DFT results

- Ga3PAsSb [Cm]: PBE+D3(BJ) directionally averaged hole effective mass (harmonic mean) 0.099 mₑ
- Ga3AlP2Sb2 [Pmm2]: AM05 (remark: doubtful: the gap is so narrow that the bands may be inverted) directionally averaged hole effective mass (harmonic mean) 0.110 mₑ
- tetragonal Li<sub>2</sub>SrSnS<sub>4</sub> [I-42m, #121]: PBE+D3 directionally averaged hole effective mass (harmonic mean) 0.800 mₑ
- CdMnCl<sub>4</sub>, two-dimensional crystal, uniaxial ΔL/L<sub>0</sub> = -1% along the in-plane direction orthogonal to a shortest lattice vector: PBE+U (remark: doubtful) directionally averaged hole effective mass (harmonic mean) 1.095 mₑ
- rhombohedral Li<sub>7</sub>VO<sub>6</sub> [R3, #146]: DFT-PBE directionally averaged hole effective mass (harmonic mean) 1.089 mₑ
- cubic titanium orthosilicate [F-43m, #216]: DFT-PBE (remark: doubtful) directionally averaged hole effective mass (harmonic mean) 1.673 mₑ
- orthorhombic ordered Ge<sub>0.125</sub>Si<sub>0.875</sub> [Pmm2, #25]: DFT (LDA) directionally averaged hole effective mass (harmonic mean) 0.212 mₑ
- tetragonal ordered YSc<sub>0.5</sub>In<sub>0.5</sub>N<sub>2</sub> [I-4m2, #119]: DFT-PBE directionally averaged hole effective mass (harmonic mean) 0.423 mₑ